First-principles data

compound; symmetry; case; functional; result
Pb1 S1 Se1; No. 127; -; HISS+SOC; calculated E_g^dir 1.011 eV
Mg1 N1 Sc2; No. 194; (0001) plane strained biaxially by -3%; r2SCAN; perpendicular strain ε_⊥ along the (0001) normal 0.962 %